Computed values

[r²SCAN+rVV10] Y6Tl3O2 (#139): density = 7.38 g/cm³, energy above competing phases = 66 meV/atom, cohesive energy = 5.01 eV/atom, states at Fermi level = 0.37 per eV per atom
[r²SCAN+rVV10] tetragonal TlSe: density = 8.32 g/cm³, energy above competing phases = -26 meV/atom, cohesive energy = 2.90 eV/atom [lab value: density 8.15 g/cm³ (tetragonal)]